bare amorphous Al2O3, reaction Al(Me2amd)2* + H(Me2amd)(g) → Al(Me2amd)3* + H* (on O) (Me2amd = N,N'-dimethylacetamidinate) at a top Al atom (originally bonded to 3 O), 1.11 nm² cell by ωB97M-V//r²SCAN+rVV10 (remark: not checked against measurements; a state may be metastable; crowded by its periodic images; one patch of a glass that a learned potential made) -> reaction energy of the ligand uptake step -0.70 eV
argon–strontium neutral-atom pair in isolation, lowest-lying electronic state obtained by scalar-relativistic r²SCAN -> HOMO level at 3.25 Å separation -3.34 eV, HOMO level at 3.5 Å separation -3.40 eV, HOMO level at 3.75 Å separation -3.45 eV, HOMO level at 4 Å separation -3.49 eV
M-phase (P21/c) HfO2 (010) film with 6 layers of metal ions and vacuum on both sides, each surface carrying 1 added HF per 26 Å² by HSE06 on r²SCAN+rVV10 geometries (remark: not checked against measurements; sensitive to the arrangement of H; the k-mesh can miss a band edge) -> bulk-referenced electron affinity (average of the two surfaces) 2.97 eV
Ti substituting for Si at the asymmetric 82° grain boundary (-1 3 -2)/(-1 0 1) in C54 TiSi2, lowest arrangement found, 9.93 antisite atoms per nm², with a the shortest axis and c the longest by LAK + Landauer transport (remark: the same calculation in r2SCAN missed its lab check on pure metals' clean boundaries; includes any change in the boundary's own structure; a lower structure may exist; may depend on the cell's size) -> excess specific resistance relative to the clean boundary 1.36 fΩ m²
TiN(111), with a full layer of O in the places of the next N, and H on one O in three, reaction O-H* + Ru(chd)(CO)3 → O-Ru(CO)3(chd·H)* (Ru(chd)(CO)3 = tricarbonyl(1,3-cyclohexadiene)ruthenium), 0.93 nm² cell by r²SCAN+rVV10 -> dTS(H–C) of the bond formed in the reaction 1.49 angstrom, dTS(Ru–O) of the bond formed in the reaction 2.96 angstrom, O–H separation at the saddle point for the bond that breaks 1.25 angstrom, lower bound on the saddle-point imaginary frequency 1374 cm⁻¹
N2/β-Si3N4(0001) with 6.0 OH and 6.0 NH per nm², associative (non-dissociative) adsorption at 0.67 nm⁻² by HSE06-D3//r²SCAN+rVV10 (remark: not checked against measurements; the surface is metastable, as it has a lower form) -> adsorption energy E_ads (negative = exothermic) -0.16 eV
(114)[1-10] symmetric tilt grain boundary in θ-CuAl2 by DFT-PBEsol (remark: not checked against measurements; sensitive to the k-points) -> γGB 0.240 J/m²
wz-GaN:Zn,Nb with 4.17% Zn and 2.08% Nb as percentages of all cation sites, σ = 0, Ga45Zn2NbN48 SQS (one configuration), lowest path found for P reversal of 48 f.u., no constraint on the path by DFT-PBEsol (remark: not checked against measurements) -> activation barrier for ferroelectric switching 109.2 meV per formula unit